DFT results

r2SCAN+U gives Na2CrSiO4(CO3) (space group P21/m) a magnitude of CQ(Cr) of 26.7 MHz, a highest nuclear quadrupole resonance frequency of chromium of 14.5 MHz, a principal EFG component Vzz at the Si site of 1.50 ×10²¹ V/m², a silicon electric field gradient (EFG) asymmetry parameter of 0.11, a principal EFG component Vzz at the C site of 2.84 ×10²¹ V/m² and a carbon electric field gradient (EFG) asymmetry parameter of 0.42. DFT (r2SCAN) gives CaAgW2O8 (space group P-1) a net magnetic moment μ of 0.00 Bohr magnetons per atom. hybrid DFT (HSE06) gives InNbO4 (space group C2/m) a calculated direct band gap of 5.38 eV and a calculated SOC-corrected band gap of 5.06 eV. hybrid DFT (HSE06) gives Li4PaNp3S8 (space group R-3m) a calculated electronic band gap of 0.00 eV. DFT (r2SCAN) predicts that La2V2N5 (space group C2/m) has an interband contribution to ε2 at 3 eV of 8.9 and an interband contribution to ε2 at 5 eV of 8.5. DFT (r2SCAN) gives Cr2N (space group I41/amd) a formation energy per atom of -0.42 eV/atom. In the lab, Cr2N (P-31m) shows a formation enthalpy of -30 kcal/mol (298.15 K). r2SCAN+U gives post-perovskite NaCoF3 a formation energy per atom of -2.62 eV/atom. r2SCAN+U gives Y3WO7 (space group Cmcm) a W atomic magnetic moment μ(W) of 0.45 Bohr magnetons. DFT (r2SCAN) predicts that ScZrFeCo (space group P4mm) has a principal EFG component Vzz at the Sc site of 0.26 ×10²¹ V/m², a scandium electric field gradient (EFG) asymmetry parameter of 0.00, a magnitude of CQ(Sc) of 1.37 MHz, a highest nuclear quadrupole resonance frequency of scandium of 0.293 MHz, a principal EFG component Vzz at the Zr site of 3.68 ×10²¹ V/m² and a zirconium electric field gradient (EFG) asymmetry parameter of 0.00. hybrid DFT (HSE06) gives Hf2N2Se (space group P-3m1) a calculated direct band gap of 2.83 eV, a calculated SOC-corrected band gap of 1.28 eV and a calculated minimum vertical band gap in the presence of SOC of 2.84 eV. r2SCAN+rVV10 predicts that C12H8N2O4S (space group C2/c) has a principal EFG component Vzz at the N site of -2.40 ×10²¹ V/m², a nitrogen electric field gradient (EFG) asymmetry parameter of 0.24, a magnitude of CQ(N) of 1.18 MHz, a highest nuclear quadrupole resonance frequency of nitrogen of 0.960 MHz, a principal EFG component Vzz at the S site of -21.9 ×10²¹ V/m² and a sulfur electric field gradient (EFG) asymmetry parameter of 0.85. DFT (r2SCAN) gives BaCu2GeS4 (space group I222) a principal EFG component Vzz at the S site of 12.9 ×10²¹ V/m², a sulfur electric field gradient (EFG) asymmetry parameter of 0.50, a magnitude of CQ(S) of 21.6 MHz and a highest nuclear quadrupole resonance frequency of sulfur of 11.2 MHz. DFT (r2SCAN) gives MgHfNiCu (space group F-43m) a C_abs/V of a small sphere in water (400–700 nm) of 19 μm²/μm³ and a C_abs/V of a small sphere in water (700–1350 nm) of 8.3 μm²/μm³. r2SCAN+U gives CaCu(SeO3)2 (space group C2/c) an energy above hull (E_hull) of 4 meV per atom and a crystal density of 4.18 g/cc. r2SCAN+U gives BaV(AsO4)2 (space group C2/m) a net magnetic moment μ of 0.00 Bohr magnetons per atom. DFT (r2SCAN) predicts that TlBiP2S6 (space group P21) has an elastic tensor component C44 of 14.9 GPa, an elastic tensor component C55 of 10.6 GPa, an elastic tensor component C66 of 9.9 GPa, an elastic tensor component C15 of 0.8 GPa, an elastic tensor component C25 of 0.8 GPa and an elastic tensor component C35 of 3.7 GPa. DFT (r2SCAN) gives Pd12Ga3Al (space group P4/mmm) a V/N of 14.6 A^3/atom. DFT (r2SCAN) predicts that Mg3In12Bi (space group P4/mmm) has a ⟨q_Bader⟩(Mg) of 1.43 e, a ⟨q_Bader⟩(In) of -0.34 e and a ⟨q_Bader⟩(Bi) of -0.21 e. DFT (r2SCAN) predicts that Sr2LaRhO6 (space group P21/c) has a 4d-projected local density of states at the Fermi level per eV per strontium atom of 0.046, a 5d-projected local density of states at the Fermi level per eV per lanthanum atom of 0.089, a 4f-projected local density of states at the Fermi level per eV per lanthanum atom of 0.036, a 4d-projected local density of states at the Fermi level per eV per rhodium atom of 1.77 and a 2p-projected local density of states at the Fermi level per eV per oxygen atom of 0.22. DFT (r2SCAN) gives Ca2Pd5Si3 (space group Ibam) a 3d-projected local density of states at the Fermi level per eV per calcium atom of 0.29, a 4d-projected local density of states at the Fermi level per eV per palladium atom of 0.22 and a 3p-projected local density of states at the Fermi level per eV per silicon atom of 0.47. DFT (r2SCAN) predicts that Co2GaGe (space group P4/mmm) has an average volume of cobalt atoms by Bader partitioning of 11.4 Å³, an average volume of gallium atoms by Bader partitioning of 11.2 Å³ and an average volume of germanium atoms by Bader partitioning of 13.1 Å³. DFT (r2SCAN) predicts that spinel Er2CdS4 has a bulk modulus divided by modulus of rigidity of 2.80, a speed of sound (longitudinal) of 4.35 km s⁻¹, a S-wave velocity VS of 2.14 km s⁻¹, an average acoustic velocity of 2.40 km s⁻¹, a Debye temperature TD of 246 K and a κL,min of 0.57 W/m-K. r2SCAN+rVV10 predicts that OsClF3 (space group P-1) has a conduction-band effective mass of 4.20 m0. r2SCAN shifted to the HSE06 gap gives BaPtSeO6 (space group P312) a long-wavelength limit of the optical refractive index n∞ of 2.05, an electronic dielectric constant of 4.22, an index of refraction at 589 nm of 2.12, a long-wavelength Δn of 0.173, an optical anisotropy Δn (589 nm) of 0.203 and an Abbe number of 23.